First-principles data

Calculations on a neutral nitrogen vacancy (V_N) (3-fold site) in RbLaSiC₄N₈ in I-4, #82 (30-atom supercell) with AM05 yield a net spin magnetisation per cell of 1 μB and a maximum local spin moment of 0.362 μB.
Calculations on the Ca₂Cr₃O₈(110) surface in C2/m, #12 (film thickness 5.1 Å) with PBEsol (remark: doubtful) yield a maximum local spin moment of 2.444 μB.
Calculations on Re substituting for Si in fluorite-type CoSi2 in Fm-3m (1 in 16) with WC yield an electronic DOS in a window of about ±0.4 eV centered on the Fermi energy of 0.317 states/eV per atom.
With PBEsol+DMFT, we obtain for Br substituting for O (4-fold site) in Zn3V2O8 in Cmce (1 in 16) a long-time d-shell moment in the paramagnet (maximum over sites) of 0.995 μB and a largest instantaneous d-electron local moment of 1.637 μB.